Q: What does PBE give for manganese monoselenide (MnSe) [I-4m2, no. 119] (under biaxial strain of -2.4% in the (110) plane)?
A: The highest zone-centre vibration of the computed cell is 218.9 cm⁻¹, the largest spin moment on one atom is 4.098 μB, the energy relative to the unstrained cell is 3.612 meV/atom and the mean in-plane stress, positive in tension is -0.955 GPa.

Task: estimate the PET-OMAD-S (machine-learned potential) result for Pb4SSe3 [I4/mmm].
Answer: highest zone-centre vibration of the computed cell 182.3 cm⁻¹ and energy relative to the Pmm2 order 0.022 meV/atom

Task: estimate the SevenNet-l3i5 (machine-learned potential) result for TeMoO6 [P4/n] (on the lattice of WMoO6).
Answer: highest zone-centre vibration of the computed cell 865.3 cm⁻¹

Q: What does PBEsol give for CaMgCuS3 [P-62c]?
A: The highest zone-centre vibration of the computed cell is 333.2 cm⁻¹ and the energy relative to the P-6 order is 27.22 meV/atom.

Q: What does PBE give for calcium titanium trioxide (CaTiO<sub>3</sub>) [I4/mcm, no. 140] (at the lattice parameters of SrTiO<sub>3</sub>)?
A: The highest zone-centre vibration of the computed cell is 741.6 cm⁻¹.

Task: estimate the PET-OMat-S (machine-learned potential) result for SnPb3SSe2Te [Fmm2].
Answer: highest zone-centre vibration of the computed cell 177.1 cm⁻¹ and energy relative to the Pmmm order 3.189 meV/atom

Q: What does CHGNet 0.3.0 (machine-learned potential) give for tin(II) oxide (SnO) [Fm-3m, no. 225]?
A: The highest zone-centre vibration of the computed cell is 293.1 cm⁻¹.

Q: What does SevenNet-l3i5 (machine-learned potential) give for VHfN<sub>2</sub> [Ama2, no. 40]?
A: The highest zone-centre vibration of the computed cell is 717.0 cm⁻¹ and the energy relative to the P-6m2 order is 13.14 meV/atom.

Q: What does rigid-ion Morse (force field) give for MnNd<sub>2</sub>O<sub>4</sub> [Fmmm, no. 69] (remark: doubtful: it relaxed to a cell whose proportions differ from the given one's by over 8%)?
A: The highest zone-centre vibration of the computed cell is 819.5 cm⁻¹.

Task: estimate the SevenNet-0 (machine-learned potential) result for TiHfSr<sub>2</sub>O<sub>6</sub> [P4/mcc, no. 124].
Answer: highest zone-centre vibration of the computed cell 829.5 cm⁻¹ and energy relative to the I4/m order 7.954 meV/atom

Task: estimate the PBEsol result for scrutinyite-type tin(IV) oxide.
Answer: highest zone-centre vibration of the computed cell 713.0 cm⁻¹

Task: estimate the PBEsol result for ZrHfSr<sub>2</sub>O<sub>6</sub> [P4/mcc, no. 124].
Answer: highest zone-centre vibration of the computed cell 807.3 cm⁻¹ and energy relative to the I4/m order 0.212 meV/atom

Task: estimate the LDA result for A7 elemental antimony.
Answer: highest zone-centre vibration of the computed cell 148.3 cm⁻¹

Task: estimate the PET-MAD-S 1.6 (machine-learned potential) result for MgHgTe2 [Imma].
Answer: highest zone-centre vibration of the computed cell 228.3 cm⁻¹ and energy relative to the P4/mmm order 20.87 meV/atom

Q: What does PET-OMAD-S (machine-learned potential) give for TaSbO<sub>5</sub> [Amm2, no. 38]?
A: The highest zone-centre vibration of the computed cell is 956.2 cm⁻¹.

Q: What does rev-vdW-DF2 give for magnesium monoxide (MgO) [P4/mmm, no. 123]?
A: The highest zone-centre vibration of the computed cell is 649.7 cm⁻¹.